Calculated properties

* tetragonal P2Pd2Y in P4/mmm: HSE06 bulk modulus 131 GPa
* MoSi2-type Ti2Pd in I4/mmm: HSE06 density of states within about 0.2 eV of the Fermi level 0.498 states/eV per atom, mean Fermi velocity 5.366 10⁵ m/s
* rock-salt LaP in Fm-3m: HSEsol (remark: doubtful: the gap is so narrow that the bands may be crossed or inverted) theoretical band gap 0.06 eV
* tetragonal AlSnTi2 in I-4m2: PET-OMat-S (machine-learned potential) (remark: without LO-TO splitting) highest zone-center phonon frequency 297 cm-1
* hexagonal NNi3 in P-6m2, lattice parameters set to Mn3N values: LDA density of states within about 0.2 eV of the Fermi level 0.879 states/eV per atom, mean Fermi velocity 2.123 10⁵ m/s, spin polarisation near the Fermi level -27.65 %, largest spin moment on one atom 0.397 μB
* monoclinic Ag6Zn in C2/m: HISS theoretical band gap 0.00 eV
* trigonal BaIr2O6 in P-31m: MACE-MPA-0 (machine-learned potential) lowest optical phonon at the zone centre (negative if imaginary) 76.33 cm⁻¹
* cubic ordered Mg0.75Zn0.25O in P-43m, pressure: 4 GPa: DD-r²SCANH theoretical band gap 6.14 eV
* hexagonal GeNiZr in P63mc: r2SCAN volume 15.9 Å³/atom
* rhombohedral ordered AlP0.75Sb0.25 in R3m: PBEsol lowest optical phonon at the zone centre (negative if imaginary) 51.88 cm⁻¹, mean lattice thermal conductivity at 300 K 23.04 W/(m K), lattice thermal conductivity across the c axis at 300 K 30.14 W/(m K), mean lattice thermal conductivity at 300 K with a single isotope of each element 23.23 W/(m K)
* 3R-NbSe2, (0001) plane strained biaxially by +1%: HSE06+D3(BJ) lowest optical phonon at the zone centre (negative if imaginary) 144.3 cm⁻¹
* monoclinic CdCu2SSe3Sn in Cm: HSE03 theoretical band gap 0.63 eV
* tetragonal Cl2F4PtRb2 in I4/mmm: r2SCAN lowest optical phonon at the zone centre (negative if imaginary) -35.23 cm⁻¹, mean electronic relative permittivity 2.684, long-wavelength refractive index (mean over directions) 1.638, birefringence (extraordinary less ordinary index) 0.193
* trigonal O6SnTi2 in P-31m: PBEsol formation energy -2.66 eV/atom
* orthorhombic Ba2GeO4 in Pnma: r2SCAN formation energy -2.72 eV/atom
* HfSn3SSe7 in P3m1, +1.2% biaxial strain in the (0001) plane: rVV10 lowest optical phonon at the zone centre (negative if imaginary) 14.94 cm⁻¹
* monoclinic ordered Na2CdSTe0.5Se0.5 in Cm: rSCAN mean electron effective mass 0.16 m_e
* cubic LiPdSiY in F-43m: r2SCAN hole mass (harmonic mean over directions) 0.240 m_e
* cubic InPd in Pm-3m, (111) plane strained biaxially by +2%: r²SCAN+rVV10 theoretical band gap 0.00 eV; vs measured: unstrained InPd (B2, Pm-3m): band gap 0 eV (a metal, no gap)
* tetragonal B2NP in I-42d: GFN1-xTB (tight binding) volume 8.7 Å³/atom
* Ta2Pd in P4/nmm, +2.25% shear strain between [001] and [100]: r2SCAN density of states within about 0.2 eV of the Fermi level 0.783 states/eV per atom, energy relative to the unstrained cell 2.349 meV/atom, shear stress 2.015 GPa
* 1T-Se2Sn, (0001) plane strained biaxially by +3%: rev-vdW-DF2 lowest optical phonon at the zone centre (negative if imaginary) 125.0 cm⁻¹
* CdHfN2 in R-3m, +1.6% biaxial strain in the (0001) plane, other dimensions held: HSE06 theoretical smallest direct gap 3.129 eV, energy relative to the unstrained cell 10.20 meV/atom, mean in-plane stress, positive in tension 8.069 GPa
* CsLiZnO2 in I-4m2: WC volume 15.0 Å³/atom